First-principles data

Q: What does DFT (r2SCAN) give for sodium promethium erbium sulfide (Na4Pm3ErS8) in #166?
A: The formation energy from the elements is -2.1 eV/atom.

Task: estimate the DFT (r2SCAN) result for silver gold chromium selenide (AgAuCr2Se4) in #187.
Answer: average chromium spin moment with its induced spin polarisation included 3 μ_B

Task: estimate the r2SCAN shifted to the HSE06 gap result for strontium ruthenium oxide (SrRu2O6) in #193.
Answer: calculated absorption onset relative to the band gap 0.12 eV, absorption threshold for vertical transitions at α = 10 μm⁻¹ 2.78 eV, direct optical absorption coefficient α at λ = 589 nm 0.00 per μm and theoretical maximum power conversion efficiency of a 0.5 μm thick solar cell from direct absorption 12.3 %

Q: What does DFT (r2SCAN) give for intermetallic SrLaPt2Zn2 in #164?
A: The CIELAB lightness is 78, the a* is 4, the b* coordinate in CIELAB colour space is 10 and the CIELAB chroma C* is 11.

Task: estimate the DFT (r2SCAN) result for ScFeRhIr in F-43m.
Answer: cell volume per atom 15 Å³ per atom

Task: estimate the DFT (r2SCAN) result for intermetallic Co3IrGa4 in #139.
Answer: ε_2 at 0.5 eV excluding the intraband (Drude) term 29, ε_2 at 0.75 eV excluding the intraband (Drude) term 20, ε_2 at 1 eV excluding the intraband (Drude) term 22, ε_2 at 1.25 eV excluding the intraband (Drude) term 25, ε_2 at 1.5 eV excluding the intraband (Drude) term 22 and ε_2 at 2 eV excluding the intraband (Drude) term 16

Task: estimate the DFT (r2SCAN) result for intermetallic Sr7Al10 in #166.
Answer: hyperbolic window width 0.00 eV and avg. Im ε_inter for λ from 800 to 2500 nm 34

Task: estimate the DFT (r2SCAN) result for intermetallic Au3In2Ga in #63.
Answer: mean Bader charge on gold atoms -0.71 e, mean Bader charge on indium atoms 0.74 e and mean Bader charge on gallium atoms 0.64 e